[r2SCAN+rVV10] CClF3 [Cmc2_1, no. 36]: volume = 15.2 Å³/atom